DFT results

Q: What does HISS give for a SH-treated Ga dangling bond (N3 back-bonded) near the SiO₂/GaN interface on the polar faces (0.6 Å deep in GaN, interface 1, Ga-face (0001) GaN/SiO₂) (remark: one site in one model; a lower structure may be missing; the passivant also bonds to other atoms; a nearby site is lower; a lower state of another sort isn't counted; its depth differs with its charge; the same calculation in HSE06 missed its lab check)?
A: The trap energy ET − EV for the +2/0 transition, with respect to the GaN valence band is 0.94 eV.